DFT results

With LMBJ, we obtain for CsRbCdFeH6 [P3m1] a conduction-band effective mass of 1.64 mₑ.
With r2SCAN+D3(BJ), we obtain for SiSe2 [P-3m1] (+1.5% biaxial strain in the (0001) plane) a conduction-band effective mass of 0.32 mₑ.
With r2SCAN, we obtain for Na2PbHfSe4 [P2/m] (remark: doubtful) a conduction-band effective mass of 0.58 mₑ.
With BEEF-vdW, we obtain for NaIn3As2S2 [P-4m2] (remark: doubtful: the gap is so narrow that the bands may be inverted) a conduction-band effective mass of 0.04 mₑ.
With TASK, we obtain for lutetium scandate (LuScO3) [R3c] a conduction-band effective mass of 1.99 mₑ.
Calculations on BeMg3S2Se2 [R3m] (-1.5% biaxial strain in the (10-10) plane) with r2SCAN yield a conduction-band effective mass of 0.28 mₑ.
Calculations on ordered W0.5Mo0.5O3 [Cmmm] with TPSS (remark: doubtful: the gap is so narrow that the bands may be inverted) yield a conduction-band effective mass of 0.22 mₑ.
With r2SCAN+D3(BJ), we obtain for K2CdSnBr6 [R3] a conduction-band effective mass of 0.40 mₑ.
Calculations on RhC6N6H3 [P-31m] with HSE06 yield a conduction-band effective mass of 2.14 mₑ.
Calculations on MgScNO [Pbcm] (under 3 GPa) with PBEsol yield a conduction-band effective mass of 0.60 mₑ.
Calculations on Ba2AlNbO6 [Fm-3m] (+2% biaxial strain in the (111) plane, other dimensions held) with HSE06 (remark: doubtful: the result may have an error that comes from the set-up or the analysis) yield a conduction-band effective mass of 1.05 mₑ.
Calculations on C22H12Te4 [P-1] with PBEsol+D3(BJ) (remark: doubtful) yield a conduction-band effective mass of 2.76 mₑ.
Calculations on a sheet of Sb4SSeTe4 (-2% uniaxial strain along a shortest lattice vector) with r2SCAN yield a conduction-band effective mass of 0.18 mₑ.
With r2SCAN, we obtain for HgCoC4N4Se4 [I-4] (+1.6% biaxial strain in the (001) plane) (remark: doubtful: it relaxed to a cell whose proportions differ from the given one's by over 8%) a conduction-band effective mass of 5.50 mₑ.
With r2SCAN+rVV10, we obtain for Al3InS4F4 [P3m1] a conduction-band effective mass of 0.36 mₑ.
With SOGGA11, we obtain for beta-SrGeP2O8 a conduction-band effective mass of 0.88 mₑ.